crystal  space group  system  theory  remark  result
tetragonal AlInP2  P-4m2  H-on-P substitution (H_P)  DD-RSH-CAM  -  highest stable charge 2 e
reaction Ru(Me-amd)2(CO)* → Ru(Me-amd)2* + CO* on Al/Ru-terminated RuAl(110)  -  Me-amd: N,N'-dimethylacetamidinate  harmonic transition-state theory on r2SCAN+rVV10//rev-vdW-DF2  the same calculation in rev-vdW-DF2 missed its lab check on barriers; the saddle has no imaginary mode on a rigid slab; the barrier may be too low, as DFT didn't follow the whole path; the slab's lower magnetic state isn't used  log10 of the forward rate constant in s⁻¹ (200 °C) 11.6; log10 of the forward rate constant in s⁻¹ (300 °C) 11.9; log10 of the forward rate constant in s⁻¹ (400 °C) 12.2; log10 of the backward rate constant in s⁻¹ (300 °C, per site at unit coverages) 4.1
shorted parallel-plate capacitor made of (0001)-oriented WZ Zn0.67Mg0.33O and (001)-oriented, aluminum-terminated CoAl electrodes  -  t = 8 cation planes, ordered alloy with the scarcer cation in zigzag chains, CoAl (CsCl structure) with in-plane lattice set to the film's, uniformly polarized  r2SCAN+rVV10  not checked against measurements  mean out-of-plane polar cation-anion offset in the bulk 0.61 Å
unsupported 6-cation-layer (100) slab cleaved from ferroelectric o-ZrO2 (Pca21)  -  polar axis: c, adsorbed HCl: 2 per face, cell area: 26 Å²  HSE06 on r2SCAN+rVV10 geometries  not checked against measurements; the bare film is only metastable  energy change from the bare film (per HCl taken up, negative if favorable) -1.114 eV
reaction of adsorbed Al(C2H5)2 with adsorbed CuI to form adsorbed Al(C2H5)2I and an adsorbed copper atom on Al/Cu-terminated η2-CuAl(001), with cell axes ordered b < c < a  -  -  rev-vdW-DF2  this method missed its lab check  activation barrier from the separately adsorbed reactants 0.76 eV
alpha-cristobalite SiO2 (101) surface carrying 4.9 × 10¹⁴ single silanols/cm²  -  band of the rock of CH2 bonded to C and Zn (mixed with the motion of the slab's own bonds; one mode per cell) at the reacting site after the step O-SiMe3* + ZnEt2 → O-ZnEt* + SiMe3Et (earlier: SiMe3(NMe2) binds at O-H and loses NMe2 as HNMe2), lateral cell size 1.6 nm²  r2SCAN+rVV10  such values missed their lab check in r2SCAN+rVV10; the product may have lower forms; less sure, as it couples to atoms that were held  harmonic wavenumber 658 cm-1; harmonic wavenumber with D in place of H 503 cm-1
reaction CrO2Cl2 + (CH3)2NNH2 → CrO2(CH3N(CH3)NH)Cl + HCl in the gas phase  -  -  PBE0-D3(BJ)//ωB97X-D3(BJ)  the same calculation in ωB97M-V missed its lab check on activation energies; part of the path wasn't followed, so the barrier may be higher  activation enthalpy at 298 K (from separated reactants, singlet path) 13.3 kJ/mol
V_O near the a-Al2O3/1L-WSe2 interface  -  3.2 Å into the amorphous Al2O3 from interface 1, total charge +1, reaction: H in the O vacancy → the vacancy + H on a nearby anion  HISS + transition-state theory with a kT/h prefactor  one path at one site in one model; an end point may not be fully relaxed; may include a change elsewhere in the stack; a higher saddle may be missing; the path dips below its end; not checked against measurements  log10 of the zero-point-corrected reverse rate per second (at 125 °C) 4.9; log10 of the zero-point-corrected reverse rate per second (at 400 °C) 8.4